DFT results

[r2SCAN+rVV10] bare Cu(111) surface, reaction HfCp(NMe2)3 → C11H22HfN3* + H* (by C-H scission; HfCp(NMe2)3 = (cyclopentadienyl)tris(dimethylamido)hafnium) at a full inhibitor layer of acetic acid (bound by AcOH → C2H3O2* + ½ H2; 6.7 per nm²), surface cell area 1.48 nm² (remark: not checked against measurements; the inhibitors move aside, over an unknown barrier): transition-state energy (relative to the separated reactants) = 1.72 eV, activation barrier (from the adsorbed state) = 2.28 eV, shift of the transition-state energy by the inhibitor (inhibited less uninhibited surface, each at its best site) = 2.36 eV
[ωB97M-V/SMD//B3LYP-D4] second transition state in the aqueous cleavage of the Sn-O bond of Sn(OH)3-OSn(OH)3 (a cluster model of SnO2) by oxalic acid, 3 further explicit waters, etchant at 1 mol/L, a path on which the metal first binds the new group; at this point: H transfer: Sn-O Wiberg bond order (bond to the leaving group) = 0.53, intrinsic atomic orbital charge on the central Sn = 1.98 e, intrinsic atomic orbital charge on the leaving O = -0.94 e